Calculated properties

Crystal, Space group, Case, Functional, Remark, Result
RbCr5S8, C2/m, +1.5% biaxial strain in the (001) plane, revTPSS, -, magnetization M 1.07 Bohr magnetons per atom
C₄H₁₂Si, Pnma, under 6 GPa, non-SCC DFTB+LJ (tight binding), doubtful, directionally averaged hole effective mass (harmonic mean) 6.871 m_e
Ni2B3, P63/mmc, -, r2SCAN+rVV10, -, cell volume per atom 8.2 Å³/atom
SnPd₅, Pmmn, constrained to the Pd₅Al lattice, r2SCAN, -, "density of electronic states g(E) within roughly 0.4 eV on either side of the Fermi level 0.630 states/eV per atom; isotropic shear modulus μ (Hill approximation) 63.31 GPa; aggregate Young's modulus Y (VRH) 174.8 GPa; VRH Poisson's ratio 0.380; speed of sound (longitudinal, polycrystalline) 5.159 km/s; polycrystalline transverse sound velocity 2.268 km/s"
Al₂CrNb₃Si₂, P3m1, -, r2SCAN, -, "single-crystal elastic constant C33 194.8 GPa; single-crystal elastic constant C44 131.6 GPa; VRH Poisson's ratio 0.309; speed of sound (longitudinal, polycrystalline) 6.288 km/s; polycrystalline transverse sound velocity 3.303 km/s; elastic-constant Debye temperature TD 429.5 K"
C2H6Zn, P21/c, -, DD-r2SCANH, -, calculated minimum vertical band gap 7.109 eV
TiCs₂I₃Cl₃, Fmm2, -, G0W0+BSE, -, binding energy of the first direct exciton 1.182 eV; excitation energy of the lowest-lying bright excitonic state 2.104 eV
Sn₃Ge₂Pb₇, P3m1, -, PBEsol, -, formation enthalpy 0.25 eV/atom
Sc₅SeS₄, Immm, uniaxial strain ∥ [100]: -0.5%, HSE06, -, calculated band gap 0.00 eV
W₈NbTa₂, C2/m, -, r2SCAN, -, density of electronic states g(E) within roughly 0.4 eV on either side of the Fermi level 0.408 states/eV per atom
AtIBr₂, Cmc2₁, -, HISS+SOC, doubtful, electron effective mass m* 0.48 m_e
Fe₂CaSi₂, I4/mmm, uniaxial strain ∥ [001]: -1%, PBEsol+DMFT, -, largest persistent d-electron local moment in the paramagnet 0.516 μB; largest instantaneous d-shell magnetic moment 1.752 μB; QP mass enhancement 1.617
CuPd₅P, P4/mmm, -, LDA, -, density of electronic states g(E) within roughly 0.2 eV on either side of the Fermi level 0.495 states/eV per atom
C10H12Br2CuN4O2, P-1, at 4 GPa, r2SCAN+D3(BJ), -, max. atomic spin moment ms 0.551 μB
Al₅CuNi₂, P2, -, PBEsol+DMFT, -, largest persistent d-electron local moment in the paramagnet 0.033 μB; largest instantaneous d-shell magnetic moment 0.957 μB; QP mass enhancement 1.091
NbPtS2Se2, Pm, at 1 GPa, LDA, -, density of electronic states g(E) within roughly 0.2 eV on either side of the Fermi level 0.511 states/eV per atom